## additional S atom in a-Ta36Si14N50, one model cell, saddle point controlling the easiest unbounded migration path, neighbouring Si (2.03 Å) and Ta (2.34, 2.61, 2.63 Å), no ZPE
DFT (r2SCAN) results
remark: not checked against measurements; a cell of the glass isn't fully settled; the settled glass's own saddles weren't calculated, which makes the barrier unsure; for H in metallic glasses such barriers are mostly above the measured ones; a learned potential made the glass
energy barrier to permeation per permeating atom measured from gas-phase S2 (S = 1): 2.45 eV